First-principles data

| formula | symmetry | case | method | remark | result |
|---|---|---|---|---|---|
| Al7BN8 | Cm | chromium replacing aluminum, ordered compound, not a random alloy, Wyckoff site 4b, 4 × N at d_avg = 1.90 Å | r2SCAN | - | no. of unpaired electrons for defect charge +3 0.0; no. of unpaired electrons for defect charge +2 1; no. of unpaired electrons for defect charge +1 2; no. of unpaired electrons for defect charge 0 3; no. of unpaired electrons for defect charge -1 4; on-site magnetic moment of Cr in the +2 charge state, integrated over the PAW sphere 1.00 μB |
| PbZrO3 | Pbam | Ag on Zr's site | r2SCAN | the spin is unsure | no. of unpaired electrons for defect charge +1 0.0; no. of unpaired electrons for defect charge 0 1; no. of unpaired electrons for defect charge -2 1; no. of unpaired electrons for defect charge -3 0.0; on-site magnetic moment of Ag in the 0 charge state, integrated over the PAW sphere 0.32 μB; on-site magnetic moment of Ag in the -2 charge state, integrated over the PAW sphere 0.46 μB |
| LiNbO3-type TaLiO3 | - | palladium replacing lithium | r2SCAN | the spin is unsure | no. of unpaired electrons for defect charge +3 0.0; no. of unpaired electrons for defect charge +2 1; no. of unpaired electrons for defect charge +1 2; no. of unpaired electrons for defect charge 0 1; no. of unpaired electrons for defect charge -1 0.0; on-site magnetic moment of Pd in the +2 charge state, integrated over the PAW sphere 0.61 μB |
| BN | F-43m | silver replacing boron | r2SCAN | the spin is unsure | no. of unpaired electrons for defect charge 0 2; no. of unpaired electrons for defect charge -1 1; no. of unpaired electrons for defect charge -2 0.0 |